First-principles data

compound	case	functional	Al-Sb bond distance (bond to the leaving group) [Å]	modulus of the imaginary frequency ωi [cm⁻¹]
second saddle point on the path by which water cleaves the Al–Sb bond of the AlSb model compound AlCl2(H2O)-SbH2 in aqueous solution	3 further explicit waters, in pure water, hydrolysis; at this point: H transfer	B3LYP-D4/C-PCM	4.405	1257